crystal, symmetry, functional, result, experiment
La₂O(IO₃)(IO₄), #7, DFT-r2SCAN, electronic permittivity 4.64, -
half-Heusler lithium zinc antimonide, -, QSGW, least direct gap by QSGW 1.92 eV, -
Li₂CdSiS₄, #31, DFT-HSE06, calculated band gap 3.93 eV, band gap = 3.76 eV (orthorhombic)
Sr2SiAs2F2, P-4m2, r2SCAN+rVV10, volume 20.0 Å³ per atom, -